DFT results

With rVV10, we obtain for Br replacing Te in Hf3S3Se2Te (P3m1, trigonal) (1 in 4) a substitutional energy of -1.0 eV.